Calculations on FGaO₄W (P4/nmm, #129) with DFT (r2SCAN) yield an electron effective mass of 1.30 m_e.

With DFT-PBEsol, we obtain for Au₂HgSSe₃Si (Cm, #8) (remark: doubtful: it relaxed to a cell whose proportions differ from the given one's by over 8%) a hole mass (harmonic mean over directions) of 0.390 m_e.

Calculations on ClI₃Sb₄Te₄ (Cm, #8) with r2SCAN+D3(BJ) yield an electron effective mass of 0.23 m_e.

With DFT-PBEsol, we obtain for S₅TaV (P1̄, #2) a density of 5.089 g/cm³, a mean distance to the nearest neighbour of 2.254 Å, a lattice constant a of 5.543 Å, a lattice constant b of 6.802 Å, a lattice constant c of 7.509 Å and a mean distance from the S site to its first shell of neighbours of 2.315 Å.

With r2SCAN+rVV10, we obtain for PtTeBr2 (P21/m) (on the lattice of PtTeCl2) a lowest optical phonon at the zone centre (negative if imaginary) of 45.42 cm⁻¹.

Calculations on Ag₅La (F4̄3m, #216) with hybrid DFT (HSE06) (remark: without LO-TO splitting) yield a highest zone-center phonon of 217 cm-1.

Calculations on CdMgSe₇Zn₅ (R3m, #160) with DFT-PBEsol yield a lowest optical phonon at the zone centre (negative if imaginary) of 22.18 cm⁻¹.

With hybrid DFT (HSE06), we obtain for Cl₆GeNa₂Sn (R3, #146) (-1.5% uniaxial deformation along [11̄00]) a computed smallest direct gap of 4.710 eV.

Calculations on BI₃ (boron triiodide) (P6₃/m, #176) (at 4 gigapascals) with vdW-DF-C09 (remark: without LO-TO splitting) yield a highest zone-center phonon of 693 cm-1.

Calculations on TaNb3As4P4 (P1) with optB88-vdW yield a computed band gap of 0.0 eV.

With DFT-PBEsol, we obtain for InSnZr₂ (P4/mmm, #123) (remark: without LO-TO splitting) a highest zone-center phonon of 202 cm-1.

With DFT (r2SCAN), we obtain for Br₄In₃Tl (Cmmm, #65) a lattice constant a of 9.390 Å, a lattice constant b of 13.29 Å, a lattice constant c of 4.699 Å, a density of 4.920 g/cm³ and a mean distance to the nearest neighbour of 3.316 Å.